Relaxed structures from a DFT study of an ordered monolayer of the phosphonic acid C18H39O3P (R-PO(OH)2 → RPO3H* + ½ H2, R = octadecyl) on bare Ti(0001)

They can include metastable forms, forms that only their symmetry keeps from distorting, and reference structures, such as a clean host or a free molecule. Many lattices were held, and may come from another functional. Learned potentials proposed many of the starting structures, and made any amorphous part.

A slab (18 C, 38 H, 3 O, 1 P and 16 Ti atoms), relaxed in rev-vdW-DF2 with the first 8 atoms held:
76
Lattice="-5.8552 0 0 0 -5.0707 0 0 0 54" pbc="T T F"
Ti -2.928 -3.381 1
Ti 0 -3.381 1
Ti -4.391 -0.845 1
Ti -1.464 -0.845 1
Ti -4.391 -4.226 3.313
Ti -1.464 -4.226 3.313
Ti -2.928 -1.69 3.313
Ti 0 -1.69 3.313
Ti -5.773 -3.443 5.642
Ti -3.05 -3.275 5.642
Ti -1.432 -0.964 5.62
Ti -4.261 -0.688 5.8
Ti -1.542 -4.205 7.653
Ti -5.784 -1.733 7.765
Ti -2.787 -1.646 7.956
Ti -4.257 -3.979 8.155
O -1.016 -0.582 9.175
O -4.986 -4.189 10.055
H -2.02 -3.601 10.351
P -0.374 -4.984 10.458
H -5.336 -1.975 10.998
O -1.511 -4.083 11.104
C -5.774 -1.179 11.634
H -0.828 -1.602 12.09
H -4.004 -0.052 12.194
H -3.52 -2.492 12.435
C -4.735 -0.727 12.673
C -3.987 -1.924 13.264
H -5.227 -0.145 13.474
H -4.704 -2.62 13.741
H -2.24 -0.77 13.802
H -1.601 -3.205 13.933
C -2.913 -1.515 14.27
C -2.088 -2.694 14.789
H -3.387 -0.993 15.125
H -2.765 -3.445 15.241
H -0.353 -1.531 15.365
H -5.568 -3.971 15.502
C -1.032 -2.283 15.814
C -0.209 -3.455 16.348
H -1.527 -1.77 16.662
H -0.887 -4.205 16.8
H -4.333 -2.287 16.924
H -3.682 -4.72 17.056
C -5.009 -3.04 17.374
C -4.182 -4.211 17.905
H -5.507 -2.529 18.222
H -4.858 -4.966 18.352
H -2.455 -3.041 18.492
H -1.805 -0.407 18.609
C -3.13 -3.798 18.935
C -2.304 -4.973 19.461
H -3.631 -3.295 19.785
H -2.982 -0.658 19.903
H -0.574 -3.811 20.054
H -5.784 -1.178 20.161
C -1.252 -4.569 20.493
C -0.43 -0.678 21.014
H -1.752 -4.068 21.346
H -1.11 -1.436 21.448
H -4.556 -4.592 21.618
H -3.904 -1.952 21.705
C -5.234 -0.282 22.052
C -4.411 -1.466 22.562
H -5.735 -4.856 22.907
H -5.09 -2.232 22.985
H -2.033 -2.739 23.238
H -2.692 -0.307 23.188
C -3.365 -1.079 23.609
C -2.531 -2.261 24.104
H -3.203 -3.03 24.528
H -3.87 -0.602 24.473
H -0.791 -1.104 24.738
C -1.481 -1.864 25.142
H -0.877 -2.729 25.462
H -1.956 -1.437 26.041

A slab (18 C, 38 H, 3 O, 1 P and 16 Ti atoms), relaxed in rev-vdW-DF2 with the first 8 atoms held:
76
Lattice="-5.8552 0 0 0 -5.0707 0 0 0 54" pbc="T T F"
Ti -2.928 -3.381 1
Ti 0 -3.381 1
Ti -4.391 -0.845 1
Ti -1.464 -0.845 1
Ti -4.391 -4.226 3.313
Ti -1.464 -4.226 3.313
Ti -2.928 -1.69 3.313
Ti 0 -1.69 3.313
Ti -5.85 -3.509 5.639
Ti -2.819 -3.303 5.728
Ti -4.308 -0.888 5.675
Ti -1.559 -0.765 5.656
Ti -0.061 -1.72 7.636
Ti -4.331 -4.197 7.88
Ti -1.43 -4.249 8.034
Ti -2.939 -1.656 8.04
O -2.897 -5.005 8.987
O -5.67 -0.26 9.158
H -0.945 -2.581 10.221
P -4.798 -1.274 10.184
C -0.284 -2.215 11.042
H -5.631 -3.115 11.437
O -4.34 -0.229 11.389
H -1.71 -0.704 11.699
H -2.767 -2.956 11.908
C -1.14 -1.552 12.121
H -5.053 -0.108 12.054
C -2.109 -2.581 12.718
H -0.508 -1.154 12.945
H -1.53 -3.461 13.062
H -4.51 -3.529 13.524
H -3.537 -1.184 13.548
C -2.965 -2.07 13.876
C -3.92 -3.151 14.384
H -3.332 -4.017 14.746
H -2.312 -1.729 14.704
H -0.456 -4.293 15.102
H -5.523 -1.88 15.103
C -4.889 -2.707 15.479
C -5.773 -3.855 15.968
H -4.319 -2.289 16.333
H -5.128 -4.664 16.363
H -1.603 -2.668 16.639
H -2.289 -0.035 16.67
C -0.935 -3.456 17.037
C -1.777 -4.633 17.532
H -0.404 -2.998 17.895
H -1.107 -0.34 17.95
H -3.495 -3.475 18.161
H -4.143 -0.846 18.238
C -2.816 -4.242 18.582
C -3.641 -0.352 19.094
H -2.306 -3.755 19.437
H -2.963 -1.113 19.528
H -5.371 -4.268 19.697
H -0.155 -1.637 19.799
C -4.691 -5.026 20.132
C -5.51 -1.136 20.652
H -4.189 -4.525 20.984
H -4.829 -1.892 21.088
H -1.389 -5.056 21.25
H -2.026 -2.421 21.348
C -0.708 -0.74 21.688
C -1.528 -1.923 22.203
H -0.211 -0.236 22.541
H -0.848 -2.681 22.639
H -3.255 -0.765 22.804
H -3.909 -3.196 22.878
C -2.582 -1.53 23.239
C -3.415 -2.709 23.741
H -2.085 -1.041 24.1
H -2.743 -3.473 24.173
H -5.159 -1.552 24.357
C -4.468 -2.304 24.772
H -5.069 -3.167 25.101
H -3.997 -1.863 25.665
